Computed values

With GFN1-xTB (tight binding), we obtain for Ga₃PAs₂ (Cm) (Cm order) a total-energy difference E − E(ordered Imm2) of 0.902 meV atom⁻¹. With revPBE+D3(BJ), we obtain for Cd₂ZnTe₃ (Cc) (remark: doubtful: it includes the strain energy of another functional's geometry) a total-energy difference E − E(ordered Imm2) of -1.790 meV atom⁻¹.